First-principles data

formula & space group & theory & result \\
\hline
tetragonal Sr2AgZn4Si3 & P-4m2, tetragonal & r2SCAN meta-GGA & N(E_F) 0.30 per eV per atom \\
Sc2Cu3 & Fdd2 & r2SCAN meta-GGA & mean atomic volume 16 Å^3/atom \\
tetragonal BaAu2ZnGa & I-4m2, tetragonal & r2SCAN meta-GGA & Bader partial charge averaged over Ba sites 1.34 e; Bader partial charge averaged over Au sites -1.01 e; Bader partial charge averaged over Zn sites 0.33 e; Bader partial charge averaged over Ga sites 0.34 e \\
monoclinic Ca2Ir2Ga & C2/c, monoclinic & r2SCAN meta-GGA & mean atomic volume 21 Å^3/atom \\